DFT (PBEsol) gives tetragonal intermetallic Ca3MgCu2 in P4/mmm an atomic volume of 24.2 Å^3/atom. MS2 gives TiCu4Al in F-43m a N(E) within ~0.2 eV of E_F of 0.816 states/eV per atom. PET-OMat-S (machine-learned potential) predicts that tetragonal intermetallic Ti8Mo2CoNi in I4/mmm has an elastic constant C11 of 166.7 GPa, an elastic constant C12 of 122.0 GPa, an elastic constant C13 of 96.87 GPa, an elastic constant C33 of 184.9 GPa and an elastic constant C44 of -381.6 GPa. PET-MAD-S 1.6 (machine-learned potential) gives AlB2-type niobium diboride an atomic volume of 9.3 Å^3/atom. rVV10 gives CuSiSO2 in Pmc21 (at 4 GPa) an atomic volume of 13.5 Å^3/atom. HSE06 hybrid DFT gives tetragonal intermetallic NiCuSn4 in P4/mmm (remark: without LO-TO splitting) a highest Γ-point phonon frequency of 169 cm⁻¹. HSE06 hybrid DFT gives cubic intermetallic ScPtPdIn in F-43m (-1.2% biaxial strain in the (111) plane) a theoretical band gap of 0.00 eV. HLE17 predicts that rhombohedral Ga4InP2As3 in R3m has a theoretical band gap of 0.73 eV. DFT (PBEsol) gives trigonal Zn6S2SeTe3 in P3m1 an atomic volume of 24.0 Å^3/atom. DFT (PBEsol) predicts that monoclinic GaAl3As2Sb2 in C2 has a K_0 of 62 GPa. HSE06 hybrid DFT gives monoclinic Al3GaAs2PSb in Pm (+1% biaxial strain in the (001) plane) an atomic volume of 24.2 Å^3/atom. SevenNet-0 (machine-learned potential) predicts that monoclinic TlNa2KBrCl3 in Pm has an atomic volume of 29.1 Å^3/atom.